PS2Sc4Si (space group #139) was studied in GGA-PBEsol, where its volume equals 18.0 A^3/atom.